Calculated properties

SevenNet-l3i5 (machine-learned potential) predicts that the (001) surface plane of rutile RhO$_2$ (4.6 Å film) has a specific surface energy of 1.57 J/m2.
PBEsol gives the (11$\bar{2}$0) surface plane of SnGeSeTe [R3m] (6.3 Å film) a specific surface energy of 0.44 J/m2.